r2SCAN+rVV10 gives CsTi3SnBi3 (R-3m) a shear modulus μ of 18 GPa and an elastic modulus of 48 GPa.

r2SCAN+rVV10 gives a neutral N vacancy in Sr3BSbN2 (Pm-3m) (N-rich) a formation energy of 4.05 eV.

r²SCAN predicts that a (11-2) slab of LiY2AsO6 (P21/c) has an IP of 6.40 eV.

r²SCAN predicts that LaCo2Ge2 (I4/mmm) has a volume per atom of 17.3 Å^3/atom.

r²SCAN predicts that a (010) slab of BaSn2O5 (Cmcm) has an ionization potential (semilocal DFT) of 3.71 eV and an electron affinity (semilocal DFT) of 1.59 eV.

r²SCAN gives In2ZrN2 (P-3m1) a volume per atom of 18.9 Å^3/atom.

r²SCAN gives RbMgSb (Cmcm) a net magnetization of 0.00 μ_B/atom.

GGA-PBEsol gives LaYO2 (R-3m) a net magnetization of 0.00 μ_B/atom.

r²SCAN predicts that NaPt4CdB2 (I-42m) has a volume per atom of 18.7 Å^3/atom.

r²SCAN predicts that Co3Ga3Ge (R-3m) has a formation energy of -0.10 eV atom⁻¹.

r²SCAN predicts that Ba3ScTi2O9 (Cmcm) has a highest magnetic moment on any atom of 0.44 μB, a saturation magnetization of 0.00 T and an energy of the lowest non-ferromagnetic order relative to the ferromagnetic state of -2.5 meV per magnetic atom.

a hydrogen-like model (on r2SCAN's band mass) predicts that Ga_Si in zincblende GeSi (remark: a hydrogen-like estimate) has a distance of the deepest charge transition level from the closer band edge of 0.03 eV and a Ga acceptor level above the valence band maximum of 0.03 eV.